When Co2MnNiB2 (Fmm2) is calculated with DFT (r2SCAN), the longest distance from Ni to its first shell of neighbours is 2.713 Å.

When NiCu2Sn4 (C2/m) (-1% [001] uniaxial strain) is calculated with DFT (r2SCAN), the longest distance from Ni to its first shell of neighbours is 2.826 Å and the mean transverse strain is 0.349 %.

When Zr3NiO (Cmcm) (+2% isotropic strain within the (001) plane) is calculated with DFT (r2SCAN), the longest distance from Ni to its first shell of neighbours is 2.707 Å and the strain normal to the (001) plane is -1.353 %.

When Ta4NiIr7 (C2/m) (+1% isotropic strain within the (001) plane) is calculated with DFT (r2SCAN), the longest distance from Ni to its first shell of neighbours is 2.764 Å and the strain normal to the (001) plane is -0.989 %.

We ran DFT (r2SCAN) on Sc2Ni2Si (Immm) (-2.25% isotropic strain within the (001) plane) and found that its longest distance from Ni to its first shell of neighbours is 2.745 Å and its strain normal to the (001) plane is 2.316 %.

When V2Co3Ni (Cmmm) (P = 10 GPa) is calculated with DFT (r2SCAN), the longest distance from Ni to its first shell of neighbours is 2.453 Å and the change in volume is -3.546 %.

We ran DFT (r2SCAN) on TiTaNi2Al4 (Pmm2) (-3% [001] uniaxial strain) (remark: doubtful) and found that its longest distance from Ni to its first shell of neighbours is 2.965 Å.

When Zr2Ni2Sn (Cmmm) (+1.5% isotropic strain within the (010) plane) is calculated with DFT (r2SCAN), the longest distance from Ni to its first shell of neighbours is 2.742 Å and the strain normal to the (010) plane is -0.976 %.

We ran DFT (r2SCAN) on CoNi3Cu2Sn2 (Fmmm) (P = 1.5 GPa) and found that its longest distance from Ni to its first shell of neighbours is 2.688 Å and its change in volume is -0.845 %.

When WNi2 (Immm) (-2% isotropic strain within the (001) plane) is calculated with DFT (r2SCAN), the longest distance from Ni to its first shell of neighbours is 2.648 Å and the strain normal to the (001) plane is 1.615 %.

We ran DFT-PBEsol on SmNi2P2 (Fmmm) (+1% isotropic strain within the (001) plane) and found that its longest distance from Ni to its first shell of neighbours is 2.268 Å and its strain normal to the (001) plane is -0.843 %.

We ran DFT (r2SCAN) on La6Cu3Ni (Amm2) (-0.5% [010] uniaxial strain) and found that its longest distance from Ni to its first shell of neighbours is 3.160 Å and its mean transverse strain is 0.177 %.

We ran DFT (r2SCAN) on Ti6Nb3NiPd2 (Cmmm) and found that its longest distance from Ni to its first shell of neighbours is 2.719 Å.

When NiTi (P2_1/m) (-1% [100] uniaxial strain) is calculated with DFT-PBEsol, the longest distance from Ni to its first shell of neighbours is 2.855 Å and the mean transverse strain is 0.320 %.